Computed values

Compound & Case & Theory & Remark & Core-level Hf 4f7/2 binding-energy shift (relative to Hf bonded to 4 N in gaseous Hf(NMe2)4) [eV] \\
\hline
hydroxylated monoclinic HfO$_2$(001) surface (7.6 bridging OH/nm²) & Hf atom (in C2H6HfN; bonded to N, and to 4 O of the surface) of the adsorbed product of the step O-H* + (O)2Hf(NMe2)2* → (O)3Hf(NMe2)* + HNMe2 (earlier: Hf(NMe2)4 binds at O-H and loses NMe2 as HNMe2, then the grafted group loses NMe2 as HNMe2 to another O-H), coverage 0.95 per nm² & HSE06 ΔSCF on r²SCAN+rVV10 geometries & not checked against measurements; the product may have lower forms; less sure for a transition metal in a compound & 0.23 \\